Simulation summary

The neutral point defect Hᵢ in Mg₉InSn₂ in P4/mmm (pure-element reservoirs, 24-atom supercell) was studied in mBEEF (remark: doubtful: it includes the strain energy of another functional's geometry), where its formation energy E_f equals 0.2 eV. Within HSE06, the neutral point defect V_Ti in ScTiPd₂ in P4/mmm (pure-element reservoirs, 32-atom supercell) (remark: doubtful: it includes the strain energy of another functional's geometry) is found to have a formation energy E_f of 1.5 eV. The neutral point defect V_Cu in Au₂Cu₂Sn in P4/mbm (pure-element reservoirs, 30-atom supercell) was studied in PET-OMat-S (machine-learned potential), where its formation energy E_f equals 0.2 eV. Within r2SCAN+rVV10, the neutral point defect S_W (next to 6 Se) in WMoSSe₂Te in P3m1 (pure-element reservoirs, 48-atom supercell) is found to have a formation energy E_f of 5.5 eV.